{"formula": "cubic double perovskite Sr2AlTaO6", "case": "interstitial hydrogen atom (H(i))", "xc": "r2SCAN", "volume occupied by a single inserted H atom [Å³]": 6.3, "M_tot(host cell + one H atom) − M_tot(host cell) [Bohr magnetons]": 1}
{"formula": "GdAl3(BO3)4", "sg": "R32", "case": "interstitial H", "xc": "r2SCAN", "volume occupied by a single inserted H atom [Å³]": 2.2, "M_tot(host cell + one H atom) − M_tot(host cell) [Bohr magnetons]": -1}
{"formula": "wurtzite-derived BeCN2", "case": "interstitial hydrogen atom (H(i))", "xc": "r2SCAN", "volume occupied by a single inserted H atom [Å³]": 6.7, "M_tot(host cell + one H atom) − M_tot(host cell) [Bohr magnetons]": 1}